Computed values

a free-standing (101) film of 5 cation layers cut from tetragonal (P42/nmc) HfO2 (indexed on a 3.6 × 3.6 × 5.2 Å cell, with 1 NH3 taken up on each face per 45 Å² cell) was studied in r2SCAN+rVV10 (remark: not checked against measurements; it may have no barrier to the lower form; only metastable), where its mean bond length of NH3 bound to 1 cation (at the surface) equals 2.30 Å, its mean Bader charge of NH3 bound to 1 cation (at the surface) equals 0.08 e, its mean bond length of O bound to 2 cations (at the surface) equals 2.05 Å, its mean Bader charge of O bound to 2 cations (at the surface) equals -1.31 e, its mean bond length of O bound to 3 cations (at the surface) equals 2.14 Å and its mean Bader charge of O bound to 3 cations (at the surface) equals -1.34 e.
Within r2SCAN+rVV10, a free-standing (-111) film of 5 cation layers cut from monoclinic (P21/c) Hf0.5Zr0.5O2 (Hf and Zr in alternate planes, with 1 NH3 taken up on each face per 44 Å² cell) (remark: not checked against measurements) is found to have a mean bond length of NH3 bound to 1 cation (at the surface) of 2.37 Å, a mean Bader charge of NH3 bound to 1 cation (at the surface) of 0.07 e, a mean bond length of O bound to 2 cations (at the surface) of 2.01 Å, a mean Bader charge of O bound to 2 cations (at the surface) of -1.26 e, a mean bond length of O bound to 3 cations (at the surface) of 2.15 Å and a mean Bader charge of O bound to 3 cations (at the surface) of -1.33 e.